Simulation summary

HgTeSe$_2$, S replacing Se (SSe) in a sheet, sublattice concentration 1/24 by DFT (r2SCAN) -> substitution energy 0.07 eV
Cu2CdSnS4 (Pmn21), Zn substituting for Cd, 1 in 4 by hybrid DFT (HSE06) -> substitution energy -0.29 eV
Ca2GaAl (Cmcm), Zn substituting for Al, 1 in 8 by rev-vdW-DF2 (remark: doubtful: it includes the strain energy of another functional's geometry) -> substitution energy 0.14 eV
CdSiP$_2$ chalcopyrite, Ta replacing Cd (TaCd), sublattice concentration 1/10 by hybrid DFT (HSE06) -> substitution energy 2.08 eV
Ge5SSe3Te (R3m), Sn substituting for Ge (next to 3 S), 1 in 20 by hybrid DFT (HSE06) -> substitution energy -0.47 eV
Sc$_3$RuGa$_3$Ge$_2$ (P31m), W replacing Sc (WSc), sublattice concentration 1/9 by DFT (PBEsol) -> substitution energy 3.34 eV
Au$_3$Ag$_2$Bi$_3$ (P6$_3$/mcm), In replacing Ag (InAg), sublattice concentration 1/8 by PET-OMAD-S (machine-learned potential) -> substitution energy -0.36 eV
epsilon-FeSi-type NiSi, Bi replacing Si (BiSi), sublattice concentration 1/16 by r²SCAN+SOC -> substitution energy 3.41 eV
pyrite-type PdN$_2$, Zr replacing Pd (ZrPd), sublattice concentration 1/16 by hybrid DFT (HSE06) (remark: doubtful: it includes the strain energy of another functional's geometry) -> substitution energy -2.00 eV
TiMn2S6 (P-3m1), P substituting for S (site 2 of 3), 1 in 24 by DFT-LDA (remark: doubtful: it includes the strain energy of another functional's geometry) -> substitution energy 1.32 eV
PdSe2 (Pa-3), Pb substituting for Pd, 1 in 8 by PBEsol+SOC (remark: doubtful) -> substitution energy 1.15 eV
Ba$_2$GaBi$_5$ (I4mm), Pb replacing Bi (PbBi) (12-fold site), sublattice concentration 1/20 by hybrid DFT (HSE06) (remark: doubtful: it includes the strain energy of another functional's geometry) -> substitution energy -0.20 eV
LaPt$_4$Ag (F$\bar{4}$3m), Ni replacing Pt (NiPt), sublattice concentration 1/16 by MS0 (remark: doubtful: it includes the strain energy of another functional's geometry) -> substitution energy 0.67 eV
Ti$_5$Pt$_3$Ni$_2$Ge$_5$ (C2), In replacing Ge (InGe) (site 1 of 3), sublattice concentration 1/10 by WC (remark: doubtful: it includes the strain energy of another functional's geometry) -> substitution energy 1.55 eV
Y$_5$Co$_2$Pt (Fmmm), Ni replacing Co (NiCo), sublattice concentration 1/8 by BLYP (remark: doubtful: it includes the strain energy of another functional's geometry) -> substitution energy -0.31 eV
Pb$_3$O$_4$ (Pbam), Hf replacing Pb (HfPb) (site 1 of 2), sublattice concentration 1/12 by DFT (PBEsol) -> substitution energy -7.12 eV
Pd$_3$In (Pm$\bar{3}$m), Cd replacing Pd (CdPd), sublattice concentration 1/24 by hybrid DFT (HSE06) -> substitution energy -0.68 eV
chalcopyrite CuAlS$_2$ (I$\bar{4}$2d), vanadium replacing Cu, sublattice concentration 1/10 by DFT-LDA (remark: doubtful: it includes the strain energy of another functional's geometry) -> substitution energy 1.81 eV
CdAs2 (I4122), Nb substituting for Cd, 1 in 8 by MACE-MPA-0 (machine-learned potential) -> substitution energy 1.19 eV
tetragonal Cu2HgSnTe4 (I-42m), tungsten atom occupying a copper lattice site, 1 in 8 by DFT (r2SCAN) (remark: doubtful) -> substitution energy 3.32 eV
BaAg2Zn2 (I4/mmm), Hg substituting for Zn, 1 in 10 by DFT (PBEsol) -> substitution energy -0.42 eV
Ta$_2$MoSe$_4$Te$_2$ (P3m1), Cl replacing Te (ClTe) (site 2 of 2), sublattice concentration 1/8 by PET-OMat-S (machine-learned potential) (remark: doubtful: it includes the strain energy of another functional's geometry) -> substitution energy -0.21 eV
SnGeSi4 (I-4m2), Sb substituting for Sn, 1 in 5 by MACE-MPA-0 (machine-learned potential) -> substitution energy 0.15 eV
PbSn3Te4 (Cmmm), Bi substituting for Sn (site 1 of 2), 1 in 12 by DFT (PBEsol) -> substitution energy 0.69 eV